Simulation summary

r²SCAN run on Pd₅Au₄In(100) surface (space group Cmmm) finished: work function φ = 5.05 eV
r²SCAN run on Hf₂Zr₅N₈(0001) surface (space group R3̄m) finished: work function φ = 5.28 eV
r²SCAN run on Pd₅Cu₂Ga(112) surface (space group P4/mmm) finished: work function φ = 4.88 eV
r²SCAN run on Zr₃As(100) surface (space group P4₂/n) finished: work function φ = 3.36 eV
r²SCAN run on Na₂Ta₅N₈(113̄) surface (space group P2/m) finished: work function φ = 2.82 eV
r²SCAN run on TiPd₁₂(211) surface (space group Im3̄) finished: work function φ = 4.73 eV
r²SCAN run on RuGe(110) surface (space group Pm3̄m) finished: work function φ = 4.83 eV
r2SCAN+rVV10 run on YBi2O6 (space group I4/mmm), (103) surface finished: work function φ = 6.36 eV
r2SCAN+rVV10 run on Ta₅MoTe₄(010) surface (space group Cmmm) finished: work function φ = 3.81 eV
r²SCAN run on Sc₂Zr₃CoNi₄Sn₅(102̄) surface (space group C2) finished: work function φ = 4.00 eV
r²SCAN run on SmCoGe₂(103) surface (space group Immm), non-spin-polarized finished: work function φ = 3.86 eV
r²SCAN run on HfTa₅N₁₀(010) surface (space group Amm2) finished: work function φ = 4.17 eV
GGA-PBEsol run on Al₅GeP₄(100) surface (space group I4̄m2) finished: work function φ = 4.77 eV
r²SCAN run on ScTiN(310) surface (space group Cmmm) finished: work function φ = 3.39 eV
r²SCAN run on Pd₄AuHg₃(112) surface (space group P4/mmm) finished: work function φ = 4.76 eV
r²SCAN run on TaMoB₃(170) surface (space group Cmcm) finished: work function φ = 4.52 eV
r²SCAN run on Tb₂Ni₂Zn(001) surface (space group Immm), non-spin-polarized finished: work function φ = 2.59 eV
r²SCAN run on MnPtSi (space group Pnma), (101) surface finished: work function φ = 4.26 eV
GGA-PBEsol run on NaPt₈(0001) surface (space group P3̄m1) finished: work function φ = 3.89 eV
r²SCAN run on CaMg₂Pt(101) surface (space group Pnma) finished: work function φ = 2.56 eV
r2SCAN+rVV10 run on Ba2ScSbO3 (space group P4/nmm), (001) surface finished: work function φ = 1.01 eV
r2SCAN+rVV10 run on Cs₄AsO₃(011̄5) surface (space group R3̄m) finished: work function φ = 1.70 eV
r²SCAN run on In₄Nb₇Mo₅O₂₄(010) surface (space group Pm) finished: work function φ = 5.09 eV
r²SCAN run on TaPt₂(110) surface (space group Cmcm) finished: work function φ = 4.11 eV